At the r²SCAN level, CaSc2ZrO6 in R3, No. 146 (+1.2% shear strain between [11-20] and [0001]) shows an energy relative to the unstrained cell of 0.419 meV/atom and a shear stress of 0.895 GPa.

At the mBEEF level, YScAl2N4 in P2/m, No. 10 (+2.4% biaxial strain in the (001) plane) shows an energy relative to the unstrained cell of 17.99 meV/atom and a mean in-plane stress, positive in tension of 11.42 GPa.

According to AM05, Sr2CdSb2 in Cmc21, No. 36 (+0.5% uniaxial strain along [001]) has an energy relative to the unstrained cell of 0.026 meV/atom and a uniaxial stress, positive in tension of 0.113 GPa.

According to OFR2, Cs3K2AgSb2 in R-3m, No. 166 (-4.5% biaxial strain in the (0001) plane) has an energy relative to the unstrained cell of 23.93 meV/atom and a mean in-plane stress, positive in tension of -2.307 GPa.

At the PET-OMat-S (machine-learned potential) level, MgCu2SiS4 in I-42m (+0.75% biaxial strain in the (001) plane) shows an energy relative to the unstrained cell of 0.628 meV/atom and a mean in-plane stress, positive in tension of 0.713 GPa.

At the BEEF-vdW level, rhombohedral graphite (C) in R-3m, No. 166 (+2.25% shear strain between [1-100] and [11-20]) shows an energy relative to the unstrained cell of 6.120 meV/atom and a shear stress of 9.047 GPa.

At the r²SCAN level, Mg4Zn2S4TeSe in Cm, No. 8 (+4.5% shear strain between [001] and [010]) shows an energy relative to the unstrained cell of 2.727 meV/atom and a shear stress of 0.819 GPa.

At the PET-OMat-S (machine-learned potential) level, Pt3Au6ZnHg2 in Cmm2, No. 35 (+1% biaxial strain in the (100) plane) shows an energy relative to the unstrained cell of 0.749 meV/atom and a mean in-plane stress, positive in tension of 0.663 GPa.

According to r²SCAN, NaZnSeH in R-3m (+1.5% biaxial strain in the (11-20) plane, other dimensions held) has an energy relative to the unstrained cell of 2.040 meV/atom and a mean in-plane stress, positive in tension of 1.154 GPa.

At the BEEF-vdW level, tetragonal PtS (-0.5% uniaxial strain along [100]) shows an energy relative to the unstrained cell of 0.235 meV/atom and a uniaxial stress, positive in tension of -0.724 GPa.

At the GGA-PBEsol level, YAgSn2S4 in P2/m (+2% uniaxial strain along [001]) shows an energy relative to the unstrained cell of 1.914 meV/atom and a uniaxial stress, positive in tension of 1.404 GPa.

At the SCAN+rVV10 level, Al2BAs3 in I-4m2, No. 119 (+1.5% biaxial strain in the (001) plane, other dimensions held) shows an energy relative to the unstrained cell of 5.324 meV/atom and a mean in-plane stress, positive in tension of 2.836 GPa.